Task: estimate the r2SCAN+D4 result for trigonal ordered BiSI₀.₇₅Cl₀.₂₅ (P3m1, trigonal) (remark: doubtful: it includes the strain energy of another functional's geometry).
Answer: energy of mixing from BiSCl and BiSI in the P3m1 structure 2.745 meV/atom